Simulation summary

According to harmonic transition-state theory on RPBE//rev-vdW-DF2, bond cleavage in HCOOH* yielding CHOH* and O* on the (211) facet of Rh after preadsorption of 1.7 C5H4Et per nm² (surface cell area 1.78 nm²) (remark: any barrier to entering the layer is left out) has a log10 of the unblocked reaction probability per gas-surface encounter at 300 °C (no blocking by the layer) of -12.1. According to HSE06 (relaxed in HSE06), one Cl atom replacing one O atom in amorphous In-Zn oxide (In:Zn atomic ratio 1:5) (site-averaged value) (remark: a learned potential made the glass; not checked against measurements; the sites that gave a value needn't be typical) has a ΔE for filling V_O with ½Cl2 (q = 0 → +1, EF = E_CBM, negative if favorable) of -2.24 eV and a ΔE for filling V_O with ½Cl2 (q = +2 → +1, EF = E_CBM, negative if favorable) of -2.07 eV. At the G0W0@ωB97X-D3(BJ)//ωB97X-D3(BJ) level, gaseous [LiCl]2 (name: lithium chloride dimer) (remark: not checked against measurements) shows a binding energy of occupied level 2, counted from the highest, with levels of like energy grouped of 11.1 eV, a binding energy of occupied level 3, counted from the highest, with levels of like energy grouped of 11.3 eV, a binding energy of occupied level 4, counted from the highest, with levels of like energy grouped of 11.5 eV, a binding energy of occupied level 5, counted from the highest, with levels of like energy grouped of 12.2 eV and a binding energy of occupied level 6, counted from the highest, with levels of like energy grouped of 23.5 eV. According to HSE06 ΔSCF on r²SCAN geometries, Ca on Ga's site next to interstitial Ga in beta-Ga2O3 [C2/m] (charge +2, on the Ga site with 4 O at 1.84 to 1.87 Å and the Ga site with 6 O at 1.94 to 2.07 Å, atom: Ca with 7 O at 2.05 to 2.59 Å, part of the defect) (remark: such values missed their lab check, which had only other elements) has a Ca 2p core-level binding energy shift relative to substitutional Ca on the Ga site in charge state -1 of 1.62 eV. According to B3LYP-D4/C-PCM with no outer waters, [Co(C6H15NO3)(H2O)2]²⁺ dissolved in water (distorted octahedral, quartet, ligand bound by 3 alcohol OH and 1 amine N, protonated at coordinated alcohol O ×3; ligand, in any protonation state: triethanolamine) has an O-H bond distance (most positive H) of 0.971 angstrom, a ZPE correction of 722.5 kJ mol⁻¹ and a ligancy of Co of 6. At the LAK on r²SCAN geometries level, an O atom (bonded to 3 Ga; 2.57 Å from the defect) at interstitial H (charge -1; as H on metal; nearest metals Ga at 1.5 Å, Ga at 2.5 Å, Ga at 2.8 Å, Ga at 2.9 Å and Ga at 2.9 Å) in amorphous ternary oxide containing gallium and zinc in a mole ratio of 5 to 1 (remark: such values missed their lab check; a learned potential made the glass; usually not the lowest form at this charge; includes a lasting rearrangement of the glass) shows an electric quadrupole coupling constant C_Q of the O-17 nucleus of 5.59 MHz. At the r2SCAN level, an O dangling bond (backed by one Si) with added H near the interface of SiO2 on Si(001) under 1.5% biaxial tension (at a depth of 5.4 Å in amorphous SiO2 from interface 1) (remark: one site in one model; shallow levels aren't counted; a lower structure may be missing) shows a most stable charge state over the full Si bandgap of 0.00 e. At the detailed balance with unit sticking on r²SCAN+rVV10//rev-vdW-DF2 level, C2H4 adsorbed on Ir(100) (remark: the same calculation in rev-vdW-DF2 missed its lab check on binding energies) shows a desorption rate constant at 200 °C, log10(k/s⁻¹) of -3.2, a desorption rate constant at 300 °C, log10(k/s⁻¹) of 0.2 and a desorption rate constant at 400 °C, log10(k/s⁻¹) of 2.6. At the HSE06 level, rhodium replacing titanium (RhTi) in rutile (titanium dioxide) (charge 0, spin 1/2, about C2h symmetry, nucleus: Rh with 6 O at 1.95 to 2.00 Å, part of the defect and with the most spin) shows a N↑ − N↓ in the atom's Voronoi cell of 0.670 electrons, a s-projected spin magnetization within the atom's PAW sphere of 0.003 electrons, an integrated p spin density inside the atomic PAW sphere of 0.001 electrons and a Nd↑ − Nd↓ in the atom's PAW sphere of 0.661 electrons. At the r²SCAN + a Boltzmann size-effect model level, Rh3Li [Imm2] (monocrystalline with (100) top facet, current flow along [001], zero surface specularity) (remark: not checked against measurements; its bulk resistivity comes from a calculation that missed its lab check) shows a film resistivity ρ at t = 5 nm, T = 295 K of 20.3 uOhm cm, a film resistivity ρ at t = 10 nm, T = 295 K of 16.0 uOhm cm and a film resistivity ρ at t = 20 nm, T = 295 K of 13.9 uOhm cm. At the r²SCAN+rVV10 level, the band of the twist of CH2 bonded to two C (mixed with the bend of CH bonded to two C and Ir; wag of CH2 bonded to two C; 5 modes per cell) at the reacting site after the step O-H* + Ir(EtCp)(cod) → O-Ir(cod)* + EtCpH (cod = 1,5-cyclooctadiene) on hydroxylated α-cristobalite SiO2(101) (single silanols, 4.9 OH/nm²) (cell area 1.6 nm²) (remark: such values missed their lab check in r2SCAN+rVV10; the product may have lower forms) shows a lowest harmonic frequency in the band of 1176 cm^-1, a harmonic wavenumber of the highest mode in the band of 1259 cm^-1, a ν̃_harm (E ⊥ surface) of 1203 cm^-1 and an infrared absorption wavenumber (harmonic approx., in-plane field) of 1218 cm^-1. At the HSE06-D3(BJ)//r²SCAN+rVV10 level, the reaction N-H* + N-Sn(NMe2)3* → (N)2Sn(NMe2)2* + HNMe2 (later ligand exchange; following N-H* + Sn(NMe2)4 → N-Sn(NMe2)3* + HNMe2; the grafted Sn is bonded to one NH of the surface) on β-Si3N4(0001) with 6.0 NH2 and 6.0 NH per nm² (1.50 nm² cell) (remark: not checked against measurements) shows a reaction energy to the separated products, at the best site found of 0.36 eV. According to LC-ωPBE-D3(BJ)/SMD//B3LYP-D4, the cleavage of the Si-O bond of SiH(SiH3)2-OH, a cluster model of silicon, by H₂O in aqueous solution (3 additional explicit water molecules, pure water, associative mechanism) (remark: this method missed its lab check; the change with temperature is unreliable) has a log10 k (Eyring, per bond, k in s⁻¹, 80 °C, pure water) of -3.0 and a log10 k (Eyring, per bond, k in s⁻¹, 160 °C, pure water) of -1.8. According to HSE06 ΔSCF on r²SCAN+rVV10 geometries, an F atom (bonded to B) of intact adsorbed BF3 on pristine monoclinic ZrO2(-111) (adsorbed at an areal density of 0.75/nm²) (remark: its lab check passed, but had no case like this) has a F 1s core ionization energy (relative to the vacuum level of the surface with no adsorbate, calibrated using one experimental peak) of 691.02 eV. At the optB88-vdW//rev-vdW-DF2 level, Al(CH3)3 adsorbed on Al-terminated θ-CuAl2(001) precovered with 2.2 Me-amd per nm² (1.83 nm² cell, Me-amd: N,N'-dimethylacetamidinate) (remark: the same calculation in rev-vdW-DF2 missed its lab check on clean surfaces; the layer has a lower arrangement that the search missed) shows an adsorption energy E_ads (negative = bound) of -1.32 eV. At the RPBE on r²SCAN geometries level, a single interstitial Ge atom in a-Ta40W35Si25 (inserted into the largest voids, then relaxed, average over sites) (remark: the same calculation in r2SCAN missed its lab check; a learned potential made the glass; an estimate, as the glass settled further at some sites; the glass settled further at some sites; single hops understate the barrier to diffusion) shows a saddle-point energy of the lowest-barrier hop relative to bulk Ge of 2.11 eV.